Calculated properties

Sn2Cd2SeTe3 [#139]; r2SCAN-L; density of electronic states g(E) within roughly 0.2 eV on either side of the Fermi level: 0.207 states/eV per atom